DFT results

CaTi4O8 (P-1, triclinic)
functional: r2SCAN+U
electric field gradient (EFG) V_zz at calcium nuclei: -4.46 ×10²¹ V/m²
electric field gradient asymmetry η at the calcium nucleus: 0.08
Ca NQCC (absolute value): 4.40 MHz
frequency of the uppermost Ca NQR line: 0.943 MHz

InSnBi2 (P4/mmm, tetragonal)
functional: r2SCAN+rVV10
electric field gradient (EFG) V_zz at bismuth nuclei: 9.96 ×10²¹ V/m²
electric field gradient asymmetry η at the bismuth nucleus: 0.04
Bi NQCC (absolute value): 102 MHz
frequency of the uppermost Bi NQR line: 16.9 MHz

YScZr2Sb2 (I4mm, tetragonal)
functional: r2SCAN
electric field gradient (EFG) V_zz at zirconium nuclei: -1.40 ×10²¹ V/m²
electric field gradient asymmetry η at the zirconium nucleus: 0.97
Zr NQCC (absolute value): 5.96 MHz
frequency of the uppermost Zr NQR line: 1.59 MHz

BaCuTeF (P4/nmm, tetragonal)
functional: r2SCAN
electric field gradient (EFG) V_zz at barium nuclei: 2.84 ×10²¹ V/m²
electric field gradient asymmetry η at the barium nucleus: 0.00
Ba NQCC (absolute value): 16.2 MHz
frequency of the uppermost Ba NQR line: 8.11 MHz
electric field gradient (EFG) V_zz at copper nuclei: 0.078 ×10²¹ V/m²
electric field gradient asymmetry η at the copper nucleus: 0.00

AuZnGa2 (P21/m, monoclinic)
functional: r2SCAN
electric field gradient (EFG) V_zz at zinc nuclei: 6.40 ×10²¹ V/m²
electric field gradient asymmetry η at the zinc nucleus: 0.99
Zn NQCC (absolute value): 18.9 MHz
frequency of the uppermost Zn NQR line: 5.00 MHz
electric field gradient (EFG) V_zz at gallium nuclei: 2.45 ×10²¹ V/m²
electric field gradient asymmetry η at the gallium nucleus: 0.61

Y2Ag2Si3 (Cmcm, orthorhombic)
functional: r2SCAN
electric field gradient (EFG) V_zz at silver nuclei: -3.10 ×10²¹ V/m²
electric field gradient asymmetry η at the silver nucleus: 0.37

Ce2GdRu2 (C2/c, monoclinic)
functional: r2SCAN
electric field gradient (EFG) V_zz at gadolinium nuclei: 10.6 ×10²¹ V/m²
electric field gradient asymmetry η at the gadolinium nucleus: 0.15
Gd NQCC (absolute value): 324 MHz
frequency of the uppermost Gd NQR line: 163 MHz
electric field gradient (EFG) V_zz at ruthenium nuclei: 15.0 ×10²¹ V/m²
electric field gradient asymmetry η at the ruthenium nucleus: 0.72

CuCrGeS4 (Imma, orthorhombic)
functional: r2SCAN
electric field gradient (EFG) V_zz at copper nuclei: -1.00 ×10²¹ V/m²
electric field gradient asymmetry η at the copper nucleus: 0.80
Cu NQCC (absolute value): 5.31 MHz
frequency of the uppermost Cu NQR line: 2.92 MHz
electric field gradient (EFG) V_zz at chromium nuclei: -0.68 ×10²¹ V/m²
electric field gradient asymmetry η at the chromium nucleus: 0.26